Simulation summary

At the r2SCAN level, triclinic BiSi15 (space group P-1, No. 2) (close pair) shows a shortest Bi···Bi pair distance d_min of 2.924 Å.